Computed values

orthorhombic K<sub>2</sub>SnHfSe<sub>4</sub> in No. 65, 62% unlike-species pairs, P2/m ordering by DFT (PBEsol) -> ΔE relative to the P2/m ordered structure (46% unlike pairs) 260.2 meV/atom
BaSr2MgTe4 in Cmmm, P2/m order with 62% unlike pairs by hybrid DFT (HSE06) -> ΔE relative to the P2/m ordered structure (46% unlike pairs) -39.01 meV/atom